Relaxed structures from a DFT study of Ru on Al's site in Al8SbAs7 (F-43m)

They can include metastable forms and reference structures, such as a clean host or a free molecule. Learned potentials proposed many of the starting structures, and made any amorphous part.

A periodic cell (Al31As28RuSb4, net moment 1 μB), relaxed in HSE06:
64
Lattice="0 11.485 0 -11.485 0 0 0 0 11.485" pbc="T T T"
Sb -11.402 0.097 0.087
Al -4.33 1.431 1.425
Al -1.421 4.279 1.419
Al -10.068 7.169 1.426
Al -7.22 10.078 1.419
Ru -9.924 1.574 1.505
Al -7.256 4.243 1.453
Al -4.248 7.251 1.476
Al -1.476 10.022 1.498
As -8.726 0.019 2.866
As -2.892 0.005 2.867
As -11.478 2.773 2.865
As -5.76 2.876 2.851
As -8.622 5.739 2.851
As -2.874 5.727 2.856
As -5.771 8.625 2.856
As -0.009 8.607 2.867
Al -7.276 1.512 4.225
Al -9.987 4.222 4.224
Al -1.51 7.231 4.241
Al -4.268 9.989 4.241
Al -1.466 1.411 4.328
Al -4.33 4.307 4.295
Al -7.191 7.169 4.295
Al -10.088 10.033 4.329
Sb -5.76 0.01 5.723
As -2.888 2.88 5.728
As -5.75 5.749 5.727
Sb -0.004 5.738 5.723
As -8.618 8.611 5.729
As -2.882 8.616 5.742
As -8.62 2.878 5.754
As -0.022 11.477 5.751
Al -10.068 1.431 7.165
Al -4.252 1.503 7.229
Al -7.177 4.322 7.167
Al -1.507 4.256 7.222
Al -9.996 7.247 7.229
Al -4.322 7.177 7.167
Al -7.243 9.992 7.222
Al -1.447 10.052 7.183
As -8.614 0.013 8.593
As -2.867 0.004 8.63
As -5.742 2.884 8.594
As -0.001 2.885 8.593
As -8.614 5.757 8.594
As -2.874 5.76 8.607
As -5.738 8.625 8.607
As -0.01 8.632 8.63
Al -7.175 1.447 10.018
Al -1.472 1.52 10.005
Al -10.052 4.325 10.017
Al -4.256 4.26 9.982
Al -7.239 7.243 9.982
Al -9.979 10.026 10.005
Al -1.437 7.176 10.06
Al -4.323 10.062 10.06
As -8.618 2.882 11.409
As -5.767 0.012 11.475
As -2.888 2.873 11.483
As -0.002 5.732 11.475
Sb -5.743 5.756 11.474
As -8.625 8.611 11.483
As -2.856 8.643 11.477

A periodic cell (Al31As28RuSb4, charge -1, net moment 2 μB), relaxed in HSE06:
64
Lattice="0 11.485 0 -11.485 0 0 0 0 11.485" pbc="T T T"
Sb -11.384 0.102 0.106
Al -4.33 1.419 1.42
Al -7.276 4.21 1.437
Al -1.463 4.309 1.435
Al -10.068 7.156 1.42
Al -7.177 10.023 1.435
Al -4.248 7.238 1.475
Al -1.464 10.022 1.482
Ru -9.935 1.552 1.59
As -0.085 2.841 2.833
As -5.768 2.857 2.849
As -8.629 5.719 2.849
As -8.645 11.401 2.834
As -2.899 5.742 2.867
As -5.745 8.587 2.867
As -0.006 8.597 2.865
As -2.889 11.48 2.864
Al -7.281 1.449 4.2
Al -10.037 4.205 4.2
Al -1.506 7.225 4.243
Al -4.262 9.98 4.243
Al -1.46 1.44 4.3
Al -4.338 4.291 4.294
Al -7.195 7.148 4.294
Al -10.047 10.027 4.3
Sb -5.751 0 5.733
As -8.634 2.852 5.713
As -2.897 2.868 5.737
As -5.757 5.729 5.731
Sb -0.001 5.735 5.733
As -8.618 8.589 5.737
As -2.875 8.611 5.748
As -0.009 11.477 5.715
Al -10.068 1.418 7.158
Al -4.251 1.49 7.24
Al -1.506 4.242 7.224
Al -7.196 4.29 7.151
Al -9.996 7.235 7.24
Al -4.322 7.164 7.165
Al -7.244 9.98 7.224
Al -1.428 10.058 7.168
As -8.616 -0.001 8.597
As -5.757 2.864 8.592
As -0.002 2.871 8.597
As -8.622 5.729 8.592
As -2.877 5.748 8.608
As -5.738 8.609 8.608
As -0.004 8.633 8.628
As -2.853 11.482 8.628
Al -7.194 1.446 10.044
Al -1.459 1.495 10.03
Al -4.269 4.243 9.976
Al -10.04 4.292 10.044
Al -7.243 7.217 9.976
Al -9.991 10.027 10.03
Al -1.432 7.172 10.053
Al -4.314 10.054 10.053
As -8.65 2.836 11.434
As -2.893 2.872 11.478
Sb -5.748 5.738 11.479
As -0.011 5.724 11.472
As -8.614 8.593 11.478
As -2.855 8.631 11.475
As -5.762 11.475 11.472

A periodic cell (Al31As28RuSb4, charge -2, net moment 3 μB), relaxed in HSE06 with forces of up to 0.13 eV/Å left:
64
Lattice="0 11.485 0 -11.485 0 0 0 0 11.485" pbc="T T T"
Sb -5.765 5.72 0.028
Sb -11.385 0.102 0.103
Al -4.328 1.417 1.416
Al -10.07 7.158 1.416
Al -7.195 10.038 1.45
Al -1.461 10.025 1.437
Al -7.316 4.17 1.46
Al -1.448 4.291 1.45
Al -4.249 7.237 1.477
Ru -9.901 1.585 1.601
As -0.005 8.612 2.849
As -2.874 11.481 2.849
As -5.762 2.851 2.855
As -0.065 2.874 2.869
As -8.636 5.724 2.855
As -2.893 5.742 2.863
As -5.745 8.593 2.863
As -8.612 11.421 2.869
Al -7.289 1.453 4.199
Al -10.034 4.197 4.199
Al -1.495 7.23 4.232
Al -4.256 9.992 4.232
Al -1.443 1.452 4.282
Al -4.333 4.29 4.287
Al -7.196 7.153 4.287
Al -10.034 10.043 4.282
Sb -5.74 0.018 5.745
As -8.629 2.857 5.724
As -2.896 2.865 5.727
Sb -11.469 5.746 5.745
As -5.758 5.728 5.729
As -8.621 8.591 5.727
As -2.878 8.608 5.735
As -0.01 11.477 5.711
Al -10.068 1.419 7.159
Al -1.507 4.234 7.222
Al -7.198 4.288 7.16
Al -4.321 7.165 7.165
Al -7.252 9.98 7.222
Al -1.433 10.053 7.161
Al -4.236 1.499 7.252
Al -9.988 7.25 7.251
As -5.754 2.864 8.596
As -0.011 2.858 8.602
As -8.622 5.732 8.596
As -2.884 5.738 8.608
As -5.748 8.602 8.608
As -0.015 8.626 8.619
As -8.628 11.475 8.602
As -2.86 11.47 8.618
Al -7.206 1.448 10.039
Al -1.457 1.449 10.03
Al -4.269 4.235 9.992
Al -10.037 4.28 10.039
Al -7.25 7.216 9.993
Al -1.438 7.168 10.047
Al -10.038 10.029 10.031
Al -4.319 10.048 10.047
As -8.631 2.855 11.415
As -2.878 2.86 11.478
As -0.013 5.718 11.466
As -8.627 8.608 11.477
As -2.871 8.615 11.464
As -5.768 11.473 11.467

A periodic cell (Al31As28RuSb4, charge -3), relaxed in HSE06:
64
Lattice="0 11.485 0 -11.485 0 0 0 0 11.485" pbc="T T T"
Sb -11.26 0.227 0.17
Sb -5.974 5.514 0.255
Al -4.315 1.422 1.426
Al -10.063 7.17 1.427
Al -4.315 7.17 1.398
Al -1.41 10.076 1.395
Ru -9.627 1.856 1.479
Al -1.374 4.221 1.459
Al -7.263 10.108 1.458
Al -7.838 3.648 1.815
As -2.859 5.735 2.83
As -5.749 8.626 2.831
As -0.015 8.628 2.84
As -2.856 11.471 2.84
As -8.716 0.106 2.864
As -11.373 2.771 2.866
As -5.726 2.829 2.885
As -8.659 5.757 2.887
Al -7.273 1.474 4.23
Al -10.021 4.224 4.242
Al -1.496 7.233 4.224
Al -4.257 9.995 4.225
Al -1.406 1.444 4.264
Al -4.317 4.302 4.262
Al -7.183 7.168 4.262
Al -10.043 10.076 4.265
As -2.871 2.875 5.682
As -5.749 5.736 5.717
As -8.61 8.613 5.683
As -2.886 8.603 5.734
As -0.019 11.466 5.732
As -8.608 2.881 5.758
Sb -0.019 5.761 5.768
Sb -5.732 11.476 5.761
Al -10.06 1.425 7.154
Al -4.2 1.502 7.217
Al -7.179 4.305 7.185
Al -1.557 4.255 7.222
Al -4.326 7.16 7.178
Al -9.983 7.287 7.219
Al -7.229 9.932 7.218
Al -1.444 10.042 7.178
As -5.692 2.875 8.574
As -0.061 2.854 8.553
As -8.611 5.793 8.573
As -5.759 8.559 8.649
As -0.014 8.63 8.637
As -8.631 11.425 8.554
As -2.857 11.472 8.635
As -2.928 5.726 8.651
Al -7.167 1.389 9.916
Al -10.096 4.318 9.915
Al -1.428 1.436 10.052
Al -4.355 4.292 10.101
Al -7.194 7.132 10.098
Al -1.453 7.159 10.056
Al -4.326 10.032 10.055
Al -10.05 10.059 10.053
As -8.498 2.987 11.058
As -5.774 -0.001 11.461
As -2.87 2.859 11.473
As 0 5.711 11.461
As -8.627 8.615 11.472
As -2.867 8.619 11.476

A periodic cell (Al31As28RuSb4, charge -1), relaxed in HSE06:
64
Lattice="0 11.485 0 -11.485 0 0 0 0 11.485" pbc="T T T"
As -2.886 2.853 0.002
As -0.009 5.705 0
As -8.633 8.6 0.002
As -2.842 8.644 -0.001
As -5.781 11.477 0
Sb -11.344 0.142 0.143
Al -4.334 1.412 1.429
Ru -9.817 1.67 1.45
Al -7.253 4.233 1.439
Al -10.074 7.152 1.429
Al -1.395 4.221 1.454
Al -4.237 7.249 1.48
Al -1.443 10.043 1.485
Al -7.265 10.091 1.454
As -8.81 0.03 2.847
As -11.456 2.676 2.848
As -5.779 2.851 2.854
As -8.635 5.707 2.854
As -2.878 5.702 2.851
As -5.784 8.608 2.851
As -0.017 8.591 2.874
As -2.895 11.469 2.874
Al -7.316 1.463 4.208
Al -10.023 4.17 4.208
Al -1.518 7.207 4.24
Al -4.28 9.969 4.239
Al -1.459 1.404 4.328
Al -4.342 4.286 4.291
Al -7.2 7.144 4.291
Al -10.082 10.027 4.328
Sb -5.765 0.001 5.72
As -2.89 2.87 5.725
As -5.757 5.729 5.73
Sb 0 5.721 5.72
As -8.616 8.596 5.725
As -2.889 8.597 5.744
As -8.626 2.86 5.753
As -0.034 11.452 5.763
Al -10.074 1.412 7.166
Al -4.242 1.488 7.221
Al -1.509 4.241 7.223
Al -7.186 4.3 7.17
Al -9.999 7.245 7.221
Al -4.328 7.158 7.172
Al -7.245 9.977 7.223
Al -1.455 10.031 7.197
As -5.728 2.864 8.58
As -0.012 2.865 8.595
As -2.877 5.744 8.613
As -8.622 5.758 8.58
As -5.742 8.61 8.613
As -0.011 8.614 8.639
As -8.622 11.474 8.595
As -2.872 11.475 8.639
Al -7.166 1.428 9.999
Al -1.452 1.476 10.034
Al -4.256 4.237 9.987
Al -10.058 4.32 9.999
Al -7.249 7.23 9.987
Al -10.01 10.034 10.034
Al -1.438 7.158 10.072
Al -4.328 10.048 10.072
As -8.544 2.941 11.297
Sb -5.73 5.756 11.476

A periodic cell (Al31As28RuSb4, charge -2, net moment 1 μB), relaxed in HSE06:
64
Lattice="0 11.485 0 -11.485 0 0 0 0 11.485" pbc="T T T"
As -2.873 2.852 -0.001
Sb -5.812 5.672 0.09
Sb -11.3 0.167 0.159
Al -4.325 1.414 1.427
Al -10.073 7.164 1.427
Al -1.43 10.054 1.435
Ru -9.742 1.739 1.482
Al -7.412 4.085 1.515
Al -1.389 4.225 1.466
Al -4.26 7.225 1.465
Al -7.264 10.089 1.46
As -2.873 5.716 2.849
As -5.766 8.617 2.849
As -8.752 0.041 2.861
As -11.434 2.745 2.869
As -5.766 2.834 2.866
As -8.655 5.729 2.871
As -0.022 8.607 2.858
As -2.875 11.469 2.856
Al -7.31 1.463 4.215
Al -10.027 4.188 4.219
Al -1.507 7.217 4.238
Al -4.266 9.984 4.235
Al -1.437 1.43 4.295
Al -4.335 4.288 4.278
Al -7.196 7.156 4.277
Al -10.062 10.042 4.298
Sb -5.751 0.002 5.737
As -2.887 2.869 5.711
As -5.758 5.73 5.722
Sb -0.001 5.74 5.743
As -8.616 8.598 5.712
As -2.889 8.6 5.741
As -0.026 11.46 5.743
As -8.623 2.868 5.755
Al -10.069 1.416 7.163
Al -4.225 1.491 7.226
Al -1.526 4.246 7.22
Al -7.187 4.298 7.174
Al -4.328 7.157 7.172
Al -9.995 7.261 7.226
Al -7.24 9.958 7.219
Al -1.45 10.038 7.185
As -5.718 2.866 8.58
As -0.034 2.858 8.584
As -2.899 5.734 8.627
As -8.618 5.768 8.579
As -5.75 8.587 8.626
As -0.017 8.619 8.634
As -8.63 11.447 8.58
As -2.863 11.473 8.639
Al -7.173 1.41 9.965
Al -4.287 4.247 10.029
Al -10.074 4.32 9.971
Al -7.236 7.196 10.028
Al -10.043 10.04 10.042
Al -1.434 1.444 10.052
Al -1.446 7.157 10.062
Al -4.329 10.042 10.062
As -8.549 2.938 11.215
As -0.009 5.709 11.477
As -8.634 8.607 11.479
As -2.86 8.627 11.476
As -5.781 11.477 11.476

A periodic cell (Al31As28RuSb4, charge +2, net moment 3 μB), relaxed in HSE06:
64
Lattice="0 11.485 0 -11.485 0 0 0 0 11.485" pbc="T T T"
As -2.884 2.864 0.017
As -8.635 8.614 0.016
Sb -11.352 0.147 0.142
Al -4.336 1.422 1.433
Al -1.44 4.317 1.397
Al -10.077 7.164 1.433
Al -7.182 10.059 1.398
Al -7.262 4.237 1.489
Al -4.247 7.252 1.475
Al -1.49 10.008 1.532
Ru -9.878 1.62 1.557
As -5.751 2.876 2.85
As -8.623 5.747 2.85
As -2.896 0.008 2.87
As -0.032 2.782 2.88
As -2.881 5.728 2.862
As -5.77 8.618 2.862
As -0.006 8.603 2.87
As -8.717 11.467 2.88
Al -7.265 1.54 4.229
Al -9.959 4.233 4.229
Al -1.52 7.233 4.244
Al -4.265 9.979 4.244
Al -4.332 4.312 4.3
Al -7.187 7.167 4.3
Al -1.492 1.386 4.361
Al -10.112 10.006 4.361
Sb -5.773 -0.001 5.711
As -2.894 2.883 5.731
Sb -0.015 5.726 5.711
As -5.749 5.751 5.727
As -8.615 8.605 5.732
As -2.885 8.614 5.745
As -8.624 2.875 5.754
As -0.024 11.475 5.759
Al -10.069 1.429 7.154
Al -4.259 1.501 7.219
Al -7.174 4.325 7.155
Al -1.514 4.256 7.221
Al -9.998 7.24 7.219
Al -4.324 7.175 7.163
Al -7.242 9.985 7.221
Al -1.452 10.047 7.177
As -8.613 0.025 8.585
As -11.474 2.886 8.585
As -5.745 2.885 8.59
As -8.614 5.753 8.589
As -2.868 5.769 8.605
As -5.73 8.63 8.604
As -0.016 8.633 8.63
As -2.865 11.483 8.63
Al -7.14 1.417 9.998
Al -1.493 1.555 9.958
Al -4.247 4.259 9.951
Al -10.082 4.359 9.998
Al -7.239 7.252 9.951
Al -9.944 10.005 9.958
Al -1.439 7.181 10.06
Al -4.318 10.06 10.059
As -8.642 2.857 11.38
As -5.756 0.009 11.475
Sb -5.76 5.739 11.477
As -0.004 5.744 11.475
As -2.848 8.651 11.476

A periodic cell (Al31As28RuSb4, charge +2, net moment 1 μB), relaxed in HSE06 with forces of up to 0.29 eV/Å left:
64
Lattice="0 11.485 0 -11.485 0 0 0 0 11.485" pbc="T T T"
As -2.89 2.868 0.016
Sb -5.765 5.734 0.004
As -8.631 8.609 0.016
Sb -11.405 0.094 0.097
As -8.679 2.819 0.062
Al -4.337 1.422 1.432
Al -1.456 4.334 1.397
Al -10.077 7.162 1.432
Al -7.165 10.043 1.397
Al -7.257 4.242 1.518
Al -4.248 7.251 1.477
Al -1.503 9.996 1.517
Ru -9.967 1.532 1.571
As -8.639 0.033 2.832
As -11.466 2.86 2.832
As -2.886 0.014 2.864
As -5.727 2.889 2.861
As -2.877 5.745 2.866
As -8.61 5.772 2.861
As -5.754 8.622 2.866
As 0 8.613 2.864
Al -7.243 1.554 4.232
Al -9.945 4.255 4.232
Al -1.509 7.245 4.245
Al -4.254 9.99 4.245
Al -1.463 1.412 4.319
Al -4.318 4.324 4.306
Al -7.175 7.181 4.306
Al -10.087 10.036 4.319
Sb -5.766 0.011 5.711
As -0.011 0.002 5.728
As -8.623 2.875 5.747
As -2.882 2.884 5.729
As -5.752 5.747 5.736
Sb -0.003 5.733 5.711
As -8.615 8.617 5.729
As -2.882 8.617 5.744
Al -10.069 1.43 7.148
Al -4.264 1.504 7.227
Al -7.183 4.316 7.156
Al -1.501 4.258 7.218
Al -9.995 7.235 7.227
Al -4.322 7.177 7.159
Al -7.241 9.998 7.218
Al -1.442 10.057 7.155
As -8.621 0.022 8.584
As -11.477 2.878 8.584
As -5.784 2.872 8.621
As -8.627 5.715 8.621
As -2.874 5.761 8.597
As -5.738 8.625 8.597
As -0.02 8.632 8.616
As -2.867 11.479 8.616
Al -1.504 1.546 9.944
Al -4.255 4.253 9.939
Al -7.246 7.244 9.939
Al -9.953 9.995 9.944
Al -7.192 1.397 10.05
Al -10.102 4.307 10.05
Al -1.443 7.182 10.048
Al -4.317 10.056 10.048
As -0.017 5.751 11.476
As -2.86 8.639 11.468
As -5.747 11.482 11.476

A periodic cell (Al31As28RuSb4, charge +2, net moment 1 μB), relaxed in DD-RSH-CAM:
64
Lattice="0 11.485 0 -11.485 0 0 0 0 11.485" pbc="T T T"
Sb -11.426 0.072 0.037
As -8.693 2.807 0.049
As -2.881 2.862 0.003
As -8.637 8.618 0.001
Al -4.328 1.432 1.424
Al -1.432 4.311 1.383
Al -10.066 7.171 1.423
Al -7.188 10.066 1.381
Ru -10 1.498 1.536
Al -7.272 4.227 1.534
Al -4.214 7.28 1.487
Al -1.49 10.008 1.51
As -8.652 0.043 2.838
As -11.455 2.848 2.839
As -2.887 0.013 2.856
As -5.731 2.878 2.863
As -2.882 5.711 2.854
As -8.621 5.768 2.863
As -5.788 8.615 2.853
As -0.001 8.612 2.856
Al -7.247 1.544 4.239
Al -9.956 4.253 4.24
Al -1.504 7.256 4.235
Al -4.24 9.993 4.234
Al -1.451 1.414 4.311
Al -4.33 4.311 4.316
Al -7.189 7.168 4.317
Al -10.085 10.047 4.312
As -0.009 0.005 5.731
As -2.877 2.878 5.724
As -5.749 5.749 5.737
Sb -0.016 5.733 5.721
As -8.622 8.621 5.724
As -2.887 8.612 5.735
Sb -5.77 11.483 5.721
As -8.617 2.882 5.758
Al -10.063 1.435 7.159
Al -4.244 1.506 7.238
Al -7.175 4.326 7.172
Al -1.507 4.256 7.228
Al -4.324 7.176 7.162
Al -9.994 7.251 7.237
Al -7.244 9.99 7.229
Al -1.439 10.059 7.154
As -8.617 0.018 8.589
As -11.481 2.882 8.589
As -5.776 2.882 8.629
As -8.62 5.726 8.627
As -2.874 5.766 8.598
As -5.734 8.624 8.599
As -0.019 8.636 8.611
As -2.863 11.48 8.613
Al -1.493 1.536 9.974
Al -4.21 4.253 9.981
Al -1.43 7.178 10.04
Al -7.246 7.283 9.979
Al -9.964 10.005 9.973
Al -4.322 10.068 10.04
Al -7.192 1.408 10.055
Al -10.09 4.308 10.053
As -5.745 0.007 11.472
Sb -5.8 5.702 11.458
As -0.007 5.753 11.472
As -2.86 8.639 11.451

A periodic cell (Al31As28RuSb4, charge +1), relaxed in DD-RSH-CAM:
64
Lattice="0 11.485 0 -11.485 0 0 0 0 11.485" pbc="T T T"
Sb -11.427 0.071 0.037
As -8.689 2.81 0.052
Al -4.324 1.435 1.424
Al -1.449 4.323 1.389
Al -10.064 7.175 1.424
Al -7.176 10.05 1.39
Ru -10.003 1.496 1.536
Al -7.26 4.239 1.506
Al -4.261 7.237 1.47
Al -1.496 10.003 1.506
As -8.646 0.042 2.834
As -11.457 2.853 2.833
As -2.883 0.015 2.859
As -5.731 2.886 2.859
As -2.875 5.74 2.863
As -8.613 5.767 2.859
As -5.758 8.624 2.862
As 0 8.616 2.859
Al -7.241 1.544 4.237
Al -9.955 4.257 4.237
Al -1.505 7.245 4.239
Al -4.253 9.994 4.239
Al -1.452 1.417 4.31
Al -4.317 4.32 4.307
Al -7.179 7.182 4.306
Al -10.082 10.046 4.31
Sb -5.757 0.002 5.721
As -0.009 0.005 5.733
As -2.878 2.877 5.726
As -5.75 5.749 5.736
Sb -0.011 5.741 5.721
As -8.621 8.621 5.726
As -2.88 8.619 5.74
As -8.617 2.881 5.753
Al -10.065 1.434 7.159
Al -4.265 1.506 7.234
Al -7.178 4.321 7.175
Al -1.508 4.259 7.224
Al -9.993 7.234 7.234
Al -4.32 7.178 7.165
Al -7.24 9.991 7.224
Al -1.44 10.058 7.162
As -8.616 0.016 8.589
As -11.483 2.883 8.589
As -5.77 2.875 8.62
As -8.624 5.728 8.619
As -2.881 5.757 8.605
As -5.742 8.618 8.605
As -0.015 8.632 8.616
As -2.867 11.484 8.616
Al -1.5 1.541 9.977
Al -4.265 4.259 9.979
Al -7.24 7.234 9.979
Al -1.443 7.181 10.046
Al -9.957 9.999 9.977
Al -4.317 10.055 10.045
Al -7.193 1.413 10.051
Al -10.086 4.306 10.05
As -5.745 0.006 11.472
As -2.89 2.878 11.481
Sb -5.768 5.731 11.476
As -0.008 5.754 11.472
As -8.621 8.608 11.481
As -2.864 8.634 11.471

A periodic cell (Al31As28RuSb4, net moment 1 μB), relaxed in DD-RSH-CAM:
64
Lattice="0 11.485 0 -11.485 0 0 0 0 11.485" pbc="T T T"
As -2.888 2.874 -0.001
As -8.625 8.611 -0.001
Sb -11.404 0.095 0.084
Al -4.331 1.431 1.426
Al -7.258 4.241 1.448
Al -1.419 4.277 1.421
Al -10.068 7.168 1.426
Al -7.222 10.08 1.421
Ru -9.929 1.569 1.507
Al -4.247 7.252 1.477
Al -1.476 10.022 1.499
As -5.761 2.877 2.849
As -8.622 5.738 2.849
As -8.728 0.017 2.87
As -2.892 0.005 2.868
As -11.48 2.771 2.869
As -2.874 5.726 2.856
As -5.772 8.625 2.856
As -0.009 8.607 2.868
Al -7.278 1.512 4.224
Al -9.986 4.221 4.223
Al -1.511 7.231 4.241
Al -4.268 9.988 4.241
Al -1.466 1.411 4.33
Al -4.331 4.307 4.293
Al -7.192 7.168 4.293
Al -10.088 10.032 4.331
Sb -5.76 0.01 5.722
As -2.888 2.881 5.727
As -5.749 5.75 5.726
Sb -0.003 5.739 5.722
As -8.618 8.611 5.728
As -2.882 8.616 5.742
As -8.62 2.878 5.755
As -0.022 11.476 5.753
Al -10.068 1.431 7.165
Al -4.251 1.504 7.229
Al -7.176 4.322 7.166
Al -1.507 4.256 7.222
Al -9.995 7.248 7.229
Al -4.322 7.176 7.167
Al -7.243 9.992 7.223
Al -1.448 10.051 7.184
As -8.612 0.015 8.593
As -2.867 0.004 8.631
As -5.74 2.885 8.592
As 0.001 2.887 8.593
As -8.613 5.759 8.592
As -2.873 5.761 8.607
As -5.738 8.626 8.607
As -0.01 8.632 8.631
Al -7.174 1.451 10.017
Al -1.473 1.522 10.004
Al -10.048 4.326 10.017
Al -4.255 4.26 9.982
Al -7.238 7.244 9.982
Al -9.976 10.026 10.004
Al -1.436 7.176 10.062
Al -4.323 10.063 10.062
As -8.619 2.881 11.405
As -5.769 0.013 11.475
As -0.001 5.731 11.475
Sb -5.742 5.757 11.475
As -2.855 8.644 11.478

A periodic cell (Al31As28RuSb4, charge -1, net moment 2 μB), relaxed in DD-RSH-CAM:
64
Lattice="0 11.485 0 -11.485 0 0 0 0 11.485" pbc="T T T"
Sb -11.392 0.095 0.098
Al -4.33 1.418 1.42
Al -7.275 4.211 1.433
Al -1.466 4.313 1.437
Al -10.068 7.156 1.42
Al -7.173 10.021 1.437
Al -4.247 7.239 1.476
Al -1.466 10.02 1.485
Ru -9.942 1.544 1.589
As -0.094 2.848 2.838
As -5.769 2.857 2.848
As -8.629 5.717 2.848
As -8.638 11.392 2.838
As -2.901 5.743 2.868
As -5.743 8.585 2.868
As -0.005 8.597 2.866
As -2.889 11.481 2.866
Al -7.281 1.447 4.199
Al -10.039 4.205 4.199
Al -1.507 7.225 4.244
Al -4.261 9.979 4.244
Al -1.462 1.443 4.302
Al -4.339 4.29 4.294
Al -7.196 7.147 4.294
Al -10.044 10.025 4.302
Sb -5.749 0.001 5.734
As -8.635 2.851 5.712
As -2.898 2.869 5.738
As -5.757 5.729 5.731
Sb 0 5.737 5.734
As -8.618 8.588 5.738
As -2.874 8.612 5.75
As -0.009 11.477 5.714
Al -7.197 4.289 7.15
Al -10.068 1.418 7.158
Al -4.25 1.491 7.241
Al -1.507 4.243 7.223
Al -9.995 7.236 7.241
Al -4.322 7.164 7.165
Al -7.243 9.979 7.223
Al -1.427 10.059 7.169
As -8.614 0 8.597
As -5.756 2.864 8.591
As -0.001 2.872 8.597
As -8.622 5.73 8.591
As -2.876 5.749 8.608
As -5.737 8.61 8.608
As -0.003 8.633 8.629
As -2.853 11.483 8.629
Al -7.192 1.449 10.043
Al -1.461 1.498 10.028
Al -4.269 4.244 9.975
Al -10.037 4.294 10.043
Al -7.242 7.217 9.975
Al -9.988 10.025 10.028
Al -1.432 7.173 10.054
Al -4.313 10.054 10.053
As -8.645 2.842 11.426
As -2.894 2.874 11.479
Sb -5.746 5.74 11.48
As -0.012 5.723 11.472
As -8.612 8.592 11.479
As -2.855 8.631 11.475
As -5.763 11.475 11.472

A periodic cell (Al31As28RuSb4, charge -3), relaxed in DD-RSH-CAM:
64
Lattice="0 11.485 0 -11.485 0 0 0 0 11.485" pbc="T T T"
Sb -11.259 0.228 0.172
Sb -5.981 5.507 0.261
Al -4.313 1.422 1.426
Al -10.063 7.171 1.426
Al -4.317 7.168 1.398
Al -1.41 10.075 1.397
Ru -9.634 1.849 1.478
Al -1.376 4.222 1.46
Al -7.262 10.107 1.46
Al -7.838 3.647 1.821
As -2.858 5.736 2.83
As -5.748 8.626 2.83
As -0.015 8.629 2.84
As -2.856 11.471 2.84
As -8.718 0.104 2.859
As -11.375 2.77 2.861
As -5.724 2.827 2.884
As -8.66 5.759 2.887
Al -7.272 1.471 4.229
Al -10.024 4.225 4.241
Al -1.496 7.234 4.224
Al -4.255 9.995 4.225
Al -1.406 1.446 4.262
Al -4.316 4.302 4.261
Al -7.183 7.168 4.261
Al -10.041 10.077 4.263
As -2.871 2.875 5.681
As -5.749 5.736 5.716
As -8.61 8.614 5.681
As -2.886 8.603 5.735
As -0.018 11.466 5.73
As -8.608 2.881 5.755
Sb -0.02 5.762 5.77
Sb -5.731 11.475 5.763
Al -10.06 1.425 7.152
Al -4.197 1.503 7.217
Al -7.18 4.304 7.184
Al -1.56 4.255 7.223
Al -4.326 7.16 7.178
Al -9.982 7.29 7.22
Al -7.229 9.929 7.22
Al -1.444 10.042 7.178
As -5.69 2.876 8.573
As -0.06 2.855 8.553
As -8.609 5.794 8.571
As -0.014 8.632 8.638
As -8.63 11.426 8.553
As -2.854 11.472 8.637
As -2.93 5.727 8.653
As -5.759 8.558 8.651
Al -7.165 1.39 9.914
Al -10.095 4.32 9.913
Al -1.427 1.439 10.052
Al -4.357 4.293 10.102
Al -7.193 7.13 10.1
Al -1.453 7.159 10.056
Al -4.326 10.032 10.055
Al -10.047 10.06 10.053
As -8.501 2.984 11.059
As -5.774 0 11.461
As -2.87 2.86 11.472
As 0.001 5.711 11.461
As -8.625 8.615 11.472
As -2.867 8.618 11.478

A periodic cell (Al31As28RuSb4, charge -1), relaxed in DD-RSH-CAM:
64
Lattice="0 11.485 0 -11.485 0 0 0 0 11.485" pbc="T T T"
As -2.886 2.853 0.002
As -0.009 5.703 0
As -8.633 8.6 0.002
As -2.84 8.646 0
As -5.783 11.477 0
Sb -11.339 0.147 0.144
Al -4.334 1.412 1.429
Al -7.254 4.232 1.437
Al -10.074 7.152 1.429
Ru -9.815 1.672 1.454
Al -1.395 4.22 1.456
Al -4.236 7.251 1.48
Al -1.441 10.046 1.484
Al -7.266 10.092 1.456
As -8.811 0.029 2.846
As -11.458 2.675 2.846
As -5.78 2.85 2.854
As -8.636 5.706 2.854
As -2.878 5.701 2.851
As -5.785 8.608 2.851
As -0.018 8.591 2.874
As -2.895 11.469 2.874
Al -7.318 1.461 4.206
Al -10.025 4.168 4.207
Al -1.518 7.207 4.239
Al -4.28 9.968 4.239
Al -1.459 1.405 4.328
Al -4.343 4.285 4.29
Al -7.201 7.144 4.29
Al -10.081 10.027 4.327
Sb -5.765 0.001 5.72
As -2.889 2.87 5.724
As -5.757 5.729 5.729
Sb 0 5.721 5.72
As -8.617 8.597 5.724
As -2.889 8.597 5.745
As -8.627 2.859 5.752
As -0.034 11.452 5.762
Al -10.074 1.412 7.167
Al -4.239 1.488 7.221
Al -1.51 4.241 7.223
Al -7.187 4.299 7.17
Al -9.998 7.247 7.221
Al -4.328 7.158 7.172
Al -7.245 9.976 7.223
Al -1.455 10.031 7.197
As -5.727 2.864 8.579
As -0.012 2.865 8.596
As -2.877 5.745 8.613
As -8.622 5.759 8.579
As -5.742 8.61 8.613
As -0.011 8.615 8.64
As -8.622 11.474 8.596
As -2.871 11.475 8.64
Al -7.165 1.429 9.997
Al -1.451 1.475 10.036
Al -4.255 4.236 9.987
Al -10.057 4.321 9.997
Al -7.25 7.231 9.987
Al -10.011 10.035 10.036
Al -1.438 7.158 10.073
Al -4.328 10.048 10.073
As -8.544 2.942 11.295
Sb -5.729 5.757 11.477
